## CC(C)O(ads) → CCO(ads) + C(ads) on Mo(321)
r2SCAN+rVV10//rev-vdW-DF2 results
remark: not checked against measurements
reaction energy for separately adsorbed reactants and products: -0.33 eV

## AlN(0001), with NH2 on three in four of the top Al atoms and NH3 on the rest, carrying the product of N-H* + Mo(NtBu)2(NMe2)2 → N-Mo(NtBu)2(NMe2)* + HNMe2, H2 adsorbed, 1.00 nm² cell
r2SCAN+rVV10 results
remark: not checked against measurements; the polar slab has an unscreened field; the precursor's own reaction is doubtful
adsorption energy for molecular (undissociated) adsorption, negative if favorable: -0.10 eV

## gas-phase dissociation AlBr3(PMe3) → AlBr2(PMe3) + Br
ωB97M-V//ωB97X-D3(BJ) results
remark: not checked against measurements
ΔE_diss(0 K): 4.55 eV

## dissociative electron capture by OsBr yielding Os⁻ + Br in the gas phase
B2GP-PLYP-D3(BJ)//ωB97X-D3(BJ) results
remark: not checked against measurements; includes a large, rough spin-orbit shift
thermodynamic threshold energy at 0 K: 2.13 eV

## freestanding (100)-oriented tetragonal HfO₂ (P42/nmc) thin film with a thickness of 8 cation layers, indexed on a 3.6 × 3.6 × 5.2 Å cell, with 1 × (O replaced by NH) on each face per 37 Å² cell
PBEsol on r2SCAN+rVV10 geometries results
remark: not checked against measurements
parent bulk phase energy with the monoclinic (P21/c) bulk set to zero: 134.8 meV per cation

## clean Ru(0001), C atom (bonded to 3 H and N; one of 2 alike) of intact adsorbed 1,3-dimethylimidazol-2-ylidene, coverage 0.99 per nm²
r2SCAN ΔSCF on r2SCAN+rVV10 geometries results
remark: not checked against measurements
core-level C 1s binding-energy shift (relative to C bonded to 3 H and N in gaseous IMe, after adding the adsorbate-free surface's work function): -0.74 eV
initial-state part of the C 1s shift (relative to C bonded to 3 H and N in gaseous IMe, after adding the adsorbate-free surface's work function): 1.75 eV
final-state (screening) part of the C 1s shift (relative to C bonded to 3 H and N in gaseous IMe, after adding the adsorbate-free surface's work function): -2.49 eV

## aqueous half-reaction [WO(OH)2(H2O)3]²⁺ + H⁺ + e⁻ ⇌ [WO(OH)(H2O)4]²⁺
PBE0-D3(BJ)/SMD//B3LYP-D4 with no outer waters results
remark: the same calculation in ωB97M-V/SMD missed its lab check; the method's mean absolute error on like measurements is 0.38 V
standard electrode potential vs SHE: 0.05 V

## amorphous 1:1:4 indium-gallium-zinc oxide, Ga atom (bonded to 4 O; 3.38 Å from the defect) at an O vacancy holding one H (charge -1; as H on metal; the missing O was bonded to 2 Ga and 1 Zn; nearest metals Ga at 1.8 Å, Zn at 1.9 Å, Ga at 2.7 Å, Ga at 3.1 Å and Ga at 3.4 Å)
HSE06 on r2SCAN geometries results
remark: such values missed their lab check; a learned potential made the glass; it may ionize in a larger cell; metals trap two of the electrons, and in HSE06 such forms are almost never as stable as charge +1
⁷¹Ga QCC (C_Q): 32.0 MHz

## methyl-terminated OSG (SiCOH) with Me/Si = 1.0 (Si₂₂C₂₂O₃₃H₆₆ cell), one triplet O2 molecule, at one cell's bottleneck, centred 2.02 Å from the nearest atom of the undisturbed glass, closest contact O to H 2.43 Å
PBE0-D3(BJ) on r2SCAN+rVV10 geometries results
remark: not checked against measurements; the glass is a bond-switching model; the search can miss sites where the gas takes an electron or reacts; a lower path may be missing
permeation barrier (highest point on the lowest-barrier path through the glass, relative to the free gas): 0.21 eV
migration energy E_m (deepest site to the peak of the lowest-barrier path across the glass): 0.37 eV

## Ce-doped antipolar orthorhombic Pbca HfO₂ with 6.25% of the cation sites occupied by Ce, stress-free, one quasi-random Hf30Ce2O64 cell
r2SCAN results
shortest edge length of the pseudo-cubic unit cell: 5.037 Å
second-longest pseudocubic lattice parameter: 5.091 Å
length of the longest pseudocubic cell edge: 5.248 Å

## adsorbate-free amorphous InGaZnO₄, reaction HfCl3* → HfCl2* + Cl* (further dissociation; following HfCl4 → HfCl3* + Cl*; the grafted Hf is bonded to three O of the surface), 1.16 nm² cell
r2SCAN+rVV10 results
remark: one patch of a glass that a learned potential made
E_HOMO − E_vac of the slab before the reaction step: -7.49 eV
position of the initial slab's lowest empty electronic state relative to E_vac: -5.67 eV

## substitutional Re on the Mo site in freestanding MoSi₂N₄ monolayer
r2SCAN+rVV10 results
remark: a shallow level, mostly set by the cell's size; depends on the cell's size; such values missed their lab check
transition level ε(+1/0) measured from the VBM: 1.43 eV
transition level ε(+1/0) measured down from the CBM: 0.47 eV
ε(+1/0) vs. vacuum: -4.04 eV

## gas-phase reaction GeH2(OMe2) → GeH2 + Me2O
a collision-limit estimate on ωB97M-V//PBE0-D3(BJ) results
remark: not checked against measurements
log10 of an upper bound on the high-pressure rate constant in s⁻¹ at 200 °C: 9.3
log10 of an upper bound on the high-pressure rate constant in s⁻¹ at 300 °C: 10.6
log10 of an upper bound on the high-pressure rate constant in s⁻¹ at 400 °C: 11.4

## Si(100)-(2×1):H with one H per dimer atom, etch step (*Si)SiH3 → *SiH + SiH2(g) (SiH2 leaving; once the site has reacted with 2 H2), 1.18 nm² cell
HSE06-D3(BJ)//r2SCAN+rVV10 results
remark: its k-points omit Γ, so the gap may be too wide; the saddle covers only part of the step
calculated transition-state bandgap of the thin slab with surface states: 2.18 eV

## TiO₂ (anatase, 16 f.u.) with Ti partially replaced by 2 Sc and 1 Mo, lowest arrangement found, stress-free, space group P-4m2, the ideal anatase cell's axes a ≤ b
PBEsol results
remark: the same calculation in r2SCAN+rVV10 missed its lab check; the soft mode is very sensitive to the pseudopotentials
soft-mode frequency (E ∥ a): 28 cm^-1
soft phonon frequency for polarization along b: 28 cm^-1
frequency of the soft mode polarized along c: 321 cm^-1
relative weight of the soft mode in the phonon part of the permittivity (E ∥ a): 0.74
soft-mode dielectric strength normalised to the sum over all polar phonons (E ∥ b): 0.74
relative contribution of the soft mode to the lattice dielectric constant along c: 0.57

## Rh substituting for Pt in free-standing monolayer 1T-PtS₂
r2SCAN+rVV10 + spin-orbit coupling results
remark: such values missed their lab check
transition level ε(+1/0) measured from the VBM: -0.26 eV
transition level ε(+1/0) measured down from the CBM: 2.27 eV
ε(+1/0) vs. vacuum: -6.86 eV
transition level ε(0/-1) measured from the VBM: 0.70 eV
transition level ε(0/-1) measured down from the CBM: 1.32 eV
ε(0/-1) vs. vacuum: -5.90 eV

## initially bare CoSi2(111), ending in a Si-Co-Si trilayer, after adsorbing 8.2 F per nm², 1.10 nm² cell
rev-vdW-DF2//r2SCAN+rVV10 results
electronic work function: 6.89 eV
Δφ vs. the unmodified surface: 1.59 eV

## clean Ge(001)-2×1, strained by +1.5% in its plane, reaction Si2H6(g) → Si2H5* + H* (dissociative adsorption) at the two atoms of one dimer (bare Ge and bare Ge), 2.64 nm² cell
r2SCAN+rVV10 results
ΔZPE‡ (transition state minus adsorbed state): -0.04 eV
zero-point energy correction to the transition-state energy relative to the separated reactants: -0.02 eV
ZPE(adsorbed state before reaction) − ZPE(separated reactants): 0.02 eV
zero-point vibrational contribution to the energy of reaction, with the separated reactants as the zero of energy and the product as the final state: 0.02 eV

## low quartz (SiO₂), aluminum substituting for silicon paired with copper at an interstitial site, charge +1, spin 1/2, about C1 symmetry, nucleus: Al with 4 O at 1.67 to 1.81 Å, part of the defect, 2.73 Å from the atom with the most spin
HSE06 results
remark: the isotropic part lacks core polarization
smallest-magnitude principal value of the ²⁷Al hyperfine tensor: -2.92 MHz
²⁷Al principal hyperfine constant A_ii (middle in magnitude): -4.95 MHz
aluminum-27 A-tensor principal value with the largest magnitude: -5.64 MHz

## Br/Al(110) with 6.7 Br atoms nm⁻² adsorbed on the originally clean surface, reaction Br(g) → Br(surface), 0.90 nm² cell
RPBE//r2SCAN+rVV10 results
remark: r2SCAN+rVV10 missed its lab check
average reaction energy from zero to this coverage: -2.74 eV

## MoF₅ on a tetragonal MoSi₂(110) surface terminated by both Mo and Si atoms
rev-vdW-DF2 results
remark: this method missed its lab check on binding energies
Gibbs adsorption energy within the harmonic approximation at 200 °C and 10 Pa: -2.02 eV
Gibbs adsorption energy within the harmonic approximation at 300 °C and 10 Pa: -1.72 eV
Gibbs adsorption energy within the harmonic approximation at 400 °C and 10 Pa: -1.43 eV

## BMe3 adsorbed on bare anatase TiO2(101), coverage 0.86 per nm², intact
RPBE-D3//r2SCAN+rVV10 results
remark: not checked against measurements
energy of adsorption, negative when adsorption is favorable: -0.62 eV

## a 4-atom Mo cluster on a free monolayer of MoS2, with one top S in 16 missing, lowest form found, unreacted with the surface
PBEsol results
remark: the same calculation in r2SCAN+rVV10 missed its lab check; each separated part has a vacancy of its own; rests on an intact structure that is metastable against reacting with the surface
binding energy per atom relative to isolated adatoms (positive = bound): 0.35 eV
energy cost of splitting off one atom as an isolated adatom: 0.94 eV
fragmentation energy into adsorbed clusters of 2 and 2 atoms: 0.20 eV

## the gas-phase reaction BCl2(SH) → BCl2 + SH
ωB97M-V//PBE0-D3(BJ) results
remark: not checked against measurements
BDE at 298 K: 445.1 kJ mol⁻¹
reaction free energy at 298 K and 1 bar: 399 kJ mol⁻¹
reaction free energy at 500 K and 1 bar: 367 kJ mol⁻¹
reaction free energy at 700 K and 1 bar: 336 kJ mol⁻¹

## lead-doped SiGe (F-43m) with a dopant concentration of 7.3×10²⁰ atoms/cm³ (3.12% of the silicon replaced), ordered alloy, periodic array of neutral dopants, at the undoped r2SCAN lattice, no spin-orbit coupling
LAK on r2SCAN geometries results
remark: not checked against measurements
impurity scattering potential for electrons (rms matrix element times cell volume) at q = 0.57 Å⁻¹ and 0.04 eV from the conduction band edge: 44 eV Å³

## Cl_i in a-In-Ga-Zn-O (In:Ga:Zn = 2:1:1), charge -1, as a chloride ion, with Cl bonded to In at 2.58 Å, In at 2.65 Å
r2SCAN results
remark: a learned potential made the glass
highest harmonic wavenumber of the defect with the host atoms frozen: 205 cm^-1
QTAIM charge of that Cl atom: -0.65 e

## TaHCl₂⁺ → TaHCl⁺ + Cl (gas phase)
ωB97M-V//ωB97X-D3(BJ) results
remark: not checked against measurements
dissociation energy D_0: 4.91 eV

## vacancy of Pb paired with a vacancy of O at the head-to-tail 90° domain wall on (101) in tetragonal PbTiO3, charge 0, defect at (0, 0, 0) and (-0.5, 0, -0.5) of the non-polar parent's cell, one defect per 89 Å² of wall
r2SCAN+rVV10 results
remark: not checked against measurements; a lower bound
largest overall uphill energy for the domain wall to get past the defect, easier of the two directions: 0.282 eV
overall activation energy for the domain wall to cross the defect, harder direction: 0.283 eV
clean-wall barrier for an equal wall area: 0.043 eV

## thermal atomic layer deposition of rhodium on Rh(211) using CpRh(C2H4)2 followed by O₃ and then H₂, doses: 10 Pa for 2 s then 100 Pa for 10 s then 100 Pa for 10 s, with 5 s purges
a mean-field microkinetic model on optB88-vdW//rev-vdW-DF2 (worse than guessing on published processes) results
remark: this model missed its lab check; every site acts as a step edge in the model; the precursor already loosens a ligand as it lands; the model has no sink for the precursor's carbon, so any that stays limits growth; saturation is unsure, as dense layers rebuild the surface; no growth of Rh; that may be false, as this functional puts deposition too far uphill
net growth per cycle of rhodium at a deposition temperature of 100 °C: 0.00 atoms/nm²

## Σ39 (752)[-111] symmetric tilt grain boundary in fcc Cu
r2SCAN results
remark: not checked against measurements
work of separation: 2.78 J/m²

## aqueous cleavage of the Si-C bond of Si(OH)3-CH=CH2 (a cluster model of a low-k film, as made or after a plasma) by HF2⁻, 3 further explicit waters, etchant at 1 mol/L, associative path
r2SCAN-D4/SMD//B3LYP-D4 results
remark: this method missed its lab check
ΔG‡ at 25 °C (maximum rise in G from the reactants or any prior minimum): 99.1 kJ mol⁻¹
log10(k_Eyring/s⁻¹) per bond at 25 °C with 1 mol/L etchant: -4.6

## 2H-WS₂ (space group P63/mmc) doped with 2.3×10²¹ cm⁻³ niobium occupying 12.5% of the tungsten sites, bulk layered crystal, periodic array of neutral dopants, at the undoped r2SCAN+rVV10 lattice, no spin-orbit coupling
r2SCAN on r2SCAN+rVV10 geometries results
remark: the same calculation in HSE06 missed its lab check
optical mass for E ∥ c in the rigid-band model of the undoped crystal at matched hole density: 1.12 m_e
optical mass for E ⊥ c in the rigid-band model of the undoped crystal at matched hole density: 0.761 m_e